Within HSE06, a neutral missing vanadium atom (Va_V) (14-fold site) in V4W3Cr (P4/mmm) (32-site supercell, all Δμ = 0 relative to the elemental phases) (remark: doubtful: it includes the strain energy of another functional's geometry) is found to have a ΔEf of 4.42 eV.
Within r²SCAN, Cd2ZnTe3 (C2) is found to have an a of 14.35 Å, a lattice parameter b of 6.398 Å, a c of 9.070 Å and an angle between the a and c axes of the conventional cell of 108.6 deg.